DFT results

In4BN2Sb3 in R3m was studied in r2SCAN+D3(BJ)-ATM, where its heat of formation equals 0.10 eV/atom.

cubic RuBa₂BO₆ in Fm3̄m was studied in r2SCAN (remark: not the ground state), where its total magnetic moment per atom equals 0.30 μ_B/atom.

Within PET-MAD-S 1.6 (machine-learned potential), cubic Rb₂PoCl₆ in Fm3̄m is found to have a heat of formation of -1.58 eV/atom.

Within PBEsol, cubic spinel germanium(IV) nitride is found to have an average volume per atom of 10.0 Å3/atom.

Within PET-OMat-S (machine-learned potential), tetragonal Tl₂Zn in I4/mcm (lattice parameters set to ZnIn₂ values) is found to have a lowest zone-centre optic mode frequency (negative when imaginary) of 39.38 cm^-1.

trigonal Pb₂AlLaMg in P3m1 was studied in PBEsol (remark: without LO-TO splitting), where its highest Γ-point phonon frequency equals 224 cm^-1.

Within PET-OMAD-S (machine-learned potential), orthorhombic PtSnTe₄ in Imma is found to have a bulk elastic modulus of 25 GPa.

monoclinic ordered Y₂Se₁.₅S₀.₅Te in C2 was studied in vdW-DF3-opt1, where its average volume per atom equals 30.4 Å3/atom.

Within PET-OMAD-S (machine-learned potential), tetragonal ordered Ir₂PdIn₀.₅Ga₂.₅ in I4/mmm is found to have a heat of formation of -0.40 eV/atom.

Within PBEsol, HfNbFe in Imma (on the lattice of TaNbFe) is found to have a calculated band gap Eg of 0.00 eV.

orthorhombic SnAl₅ in Cmmm (lattice parameters set to Al₅Ge values) was studied in r2SCAN+D3(BJ), where its density of states N(E) averaged over approximately EF ± 0.2 eV equals 0.370 states/eV per atom.

Within HSE06, Zn5S4Te in P3m1 is found to have a calculated band gap Eg of 1.13 eV.

Within MACE-MPA-0 (machine-learned potential), cubic Cd₃Nb in Pm3̄m (remark: without LO-TO splitting) is found to have a highest Γ-point phonon frequency of 184 cm^-1.

orthorhombic InTi₂ in Cmcm ((001) biaxial strain, ε = -1.5%) was studied in HSEsol, where its average volume per atom equals 17.3 Å3/atom.

Within LDA, Ca4SnAs in P4/mmm is found to have an average volume per atom of 29.2 Å3/atom.

Within r2SCAN, tetragonal Ga₄PtAu₃ in P4/mmm is found to have a calculated band gap Eg of 0.00 eV.

Within HISS, triclinic ordered Al₀.₂₅In₀.₇₅P₀.₅As₀.₂₅Sb₀.₂₅ in P1 (+2% uniaxial strain parallel to [010]) is found to have a calculated lowest direct band-gap energy E_dir of 1.545 eV, a strain energy Es of 2.285 meV atom⁻¹ and a uniaxial stress (+ tensile, − compressive) of 1.409 GPa.

cubic ThCaF₆ in Fm3̄m was studied in r2SCAN, where its heat of formation equals -4.27 eV/atom.

D019 Ir₃W was studied in r2SCAN (remark: doubtful), where its density of states N(E) averaged over approximately EF ± 0.2 eV equals 0.590 states/eV per atom.

tetragonal PdIrNb₂ in P4/mmm was studied in WC, where its density of states N(E) averaged over approximately EF ± 0.2 eV equals 0.781 states/eV per atom and its Fermi-surface average of vF equals 4.990 10⁵ m/s.

rhombohedral ordered In₀.₄Al₀.₆N in R3̄m (-1% uniaxial strain parallel to [112̄0]) was studied in PBEsol (remark: without LO-TO splitting), where its highest Γ-point phonon frequency equals 722 cm^-1.

tetragonal Si₃Ge₂Sn in I4̄m2 (under 2 GPa pressure) was studied in r2SCAN+rVV10, where its calculated band gap Eg equals 0.29 eV.

Within rMS-RPBEl, rhombohedral NiFeF₆ in R3̄ is found to have a calculated band gap Eg of 0.00 eV.

Within HSE06, LaLuP2 in P4/mmm is found to have a calculated band gap Eg of 0.00 eV.